Simulation summary

We ran r2SCAN on Ti incorporated on the Si sublattice next to a C self-interstitial in 4H-SiC (No. 186) (4H polytype, charge +2, on the Si site with 4 C at 1.88 to 1.89 Å and the C site with 4 Si at 1.89 Å) (remark: such values missed their lab check; the frozen core may make Si's shifts 10 to 20% too large) and found that its initial-state ΔBE(Si 2p) vs. defect-free crystal (single atom at r = 2.8 Å from defect center) is 1.21 eV, its initial-state ΔBE(Si 2p) vs. defect-free crystal (single atom at r = 2.9 Å from defect center) is 0.62 eV, its Si 2p ΔBE (initial state, defective minus perfect crystal, 2-atom average at 3.2 Å from the defect center) is 1.09 eV, its Si 2p ΔBE (initial state, defective minus perfect crystal, 2-atom average at 3.3 Å from the defect center) is 0.84 eV, its initial-state ΔBE(Si 2p) vs. defect-free crystal (single atom at r = 3.6 Å from defect center) is 0.88 eV and its initial-state ΔBE(Si 2p) vs. defect-free crystal (single atom at r = 5.3 Å from defect center) is 1.01 eV.